First-principles data

Compound & Symmetry & System & Method & Remark & Electronic DOS in a window of about ±0.2 eV centered on the Fermi energy [states/eV per atom] \\
\hline
Mg2Sc2Zr & - & (001) film, about 11 Å thick (on the ordered crystal's own axes), with Hg for the outermost Mg & rev-vdW-DF2 & - & 1.282 \\
Ge4 Ni1 Pt5 & Amm2 & (010) face, 6.9 Å film & r²SCAN & doubtful & 0.413 \\